{"formula": "TiV3O8", "sg": "P2/m", "case": "at 10 GPa", "xc": "vdW-DF-C09", "magnetization M [μB/atom]": 0.25}